{"compound": "perovskite SrZrO3 with 1 Mg_Zr and 2 Nb_Zr substitutions in 8 formula units", "system": "lowest arrangement found, stress-free, space group P-1, pseudocubic axes a ≤ b ≤ c", "method": "PBEsol on r2SCAN+rVV10 geometries", "remark": "not checked against measurements", "average a-axis dynamical effective charge of strontium [e]": 2.53, "average Born effective charge of Sr along the b axis [e]": 2.50, "Born effective charge along c averaged over all Sr ions [e]": 2.54, "average a-axis dynamical effective charge of magnesium [e]": 2.42, "average Born effective charge of Mg along the b axis [e]": 2.72, "Born effective charge along c averaged over all Mg ions [e]": 2.72}
{"compound": "perovskite-phase SrZrO3 with Mg occupying 1 of the Sr sites in 8 formula units", "system": "stress-free, space group Pm, pseudocubic axes a ≤ b ≤ c", "method": "PBEsol on r2SCAN+rVV10 geometries", "remark": "not checked against measurements", "average a-axis dynamical effective charge of strontium [e]": 2.47, "average Born effective charge of Sr along the b axis [e]": 2.46, "Born effective charge along c averaged over all Sr ions [e]": 2.50, "average a-axis dynamical effective charge of magnesium [e]": 2.23, "average Born effective charge of Mg along the b axis [e]": 2.17, "Born effective charge along c averaged over all Mg ions [e]": 1.97}